Simulation summary

Ta24Al6C18Cl (P-62m), spin polarization neglected by r2SCAN meta-GGA => calculated energy band gap 0.00 eV
C40 tantalum digermanide by DFT (PBEsol) => bulk modulus K 166 GPa